Calculated properties

With LAK on r2SCAN geometries, we obtain for an O atom (bonded to 1 In and 3 Zn; 2.82 Å from the defect) at an O vacancy holding two H (charge 0; as two H on metals; the missing O was bonded to 4 Zn; nearest metals Zn at 1.8 Å, Zn at 2.1 Å, Zn at 2.4 Å, Zn at 2.8 Å and Ga at 3.4 Å) in amorphous phase of In-Ga-Zn-O with 1:3:6 cation stoichiometry (remark: such values missed their lab check; a learned potential made the glass; the sign means little, as η is near 1) a ¹⁷O quadrupole coupling constant (C_Q) of -1.25 MHz. Calculations on an O atom (bonded to 2 In and 2 Zn; 3.72 Å from the defect) at interstitial H (charge -1; as a hydroxyl; nearest metals Ga at 2.3 Å, In at 2.7 Å, Zn at 2.7 Å, In at 2.9 Å and In at 3.0 Å) in amorphous In-Ga-Zn oxide (In:Ga:Zn = 2:1:3) with HSE06 on r2SCAN geometries (remark: such values missed their lab check; a learned potential made the glass; the structure isn't a minimum in HSE06; it may ionize in a larger cell; metals trap two of the electrons, and in HSE06 such forms are almost never as stable as charge +1; the sign means little, as η is near 1) yield a ¹⁷O quadrupole coupling constant (C_Q) of 1.66 MHz. With ωB97M-V/SMD//B3LYP-D4, we obtain for the second saddle point for aqueous scission of the Si-O bond in Si(CH3)(OH)2-OSiH3 by the HF2⁻ anion (low-k SiCOH cluster model) (6 further explicit waters, etchant at 1 mol/L, associative path; at this point: Si-O breaks and H transfer) a Wiberg bond index (WBI) for the Si-O bond to the departing group of 0.32, an intrinsic atomic orbital partial charge on the central silicon atom of 1.82 e and an IAO charge on the leaving O of -0.94 e. Calculations on a Ga atom (bonded to 5 O; 2.96 Å from the defect) at an O vacancy holding two H (charge 0; as two H on metals; the missing O was bonded to 2 In, 1 Ga and 1 Zn; nearest metals Zn at 2.1 Å, In at 2.2 Å, Ga at 2.3 Å, In at 2.4 Å and In at 3.3 Å) in amorphous phase of In-Ga-Zn-O with 1:2:1 cation stoichiometry with LAK on r2SCAN geometries (remark: such values missed their lab check; a learned potential made the glass; the sign means little, as η is near 1) yield a C_Q (e²qQ/h) of ⁷¹Ga of 14.4 MHz. Calculations on an O atom (neighbours Ga at 1.83 Å (which has 4 O), Zn at 1.96 Å (4 O), Zn at 1.99 Å (4 O), Zn at 2.44 Å (5 O)) in amorphous Ga-Zn oxide (Ga:Zn = 1:5) (defect-free, quenched sample 7) with LAK ΔSCF on r2SCAN geometries (remark: not checked against measurements; a learned potential made the glass) yield an O 1s BE shift vs. mean O BE of the defect-free film of -0.06 eV. Calculations on α-PbO2-type TiO2 with 4 Sb for Ti and 1 Ti vacancy in 16 formula units (stress-free, lowest-energy arrangement identified) with GGA-PBEsol (remark: the same calculation in r2SCAN+rVV10 missed its lab check; the rutile cell can't hold a distortion that may lower it; these methods wrongly put other TiO2 phases below rutile; the α-PbO2-type cell's phonons weren't tested) yield a total-energy difference (this phase minus rutile) of 16.1 meV per formula unit. With HSE06, we obtain for a substitutional lanthanum impurity at the hafnium site complexed with a substitutional titanium impurity at the hafnium site in ordered Hf0.5Zr0.5O2 (Pc, no. 7) (polar orthorhombic phase, Hf and Zr in alternate (001) planes, charge 0, spin 1/2, about C1 symmetry, nucleus: Zr with 7 O at 2.03 to 2.24 Å, 3.21 Å from the atom with the most spin) (remark: a lower, rearranged state exists) a Voronoi spin population of the atom of -0.005 electrons, a s-orbital spin population in the atom's PAW sphere of -0.001 electrons and a d contribution to the site's PAW-sphere spin magnetisation of -0.003 electrons. With HISS, we obtain for a substitutional niobium dopant in diamond (C) (spin magnetic moments of 0 and 1 μB in charge states +1 and 0, respectively) (remark: such values missed their lab check) a vertical PL energy, conduction band electron captured by the defect at q = +1 of 2.41 eV, a Franck-Condon photoionization energy for electron release from charge 0 of 3.80 eV, a classical (Franck-Condon) emission energy for radiative hole capture at charge 0 of 2.22 eV and a vertical valence-band-to-defect transition energy, initial charge +1 of 3.61 eV.